DFT results

With DFT-LDA, we obtain for V2CS [P63/mmc] a calculated band gap Eg of 0.0 eV.

Calculations on W3S2 [I4/mmm] with rVV10 yield a ΔHf of -0.1 eV/atom.

Calculations on SrTiN2O8 [C2/c] (-3.6% isotropic strain within the (100) plane) with GLLB-SC yield a calculated smallest direct gap of 4.064 eV.

Calculations on TiSb3P [Pm] (uniaxial [010] strain of +3%, laterally clamped) with GGA-PBEsol yield a D(E) averaged from about 0.2 eV below to about 0.2 eV above EF of 0.716 states/eV per atom and a uniaxial stress (tension positive) of 2.719 GPa.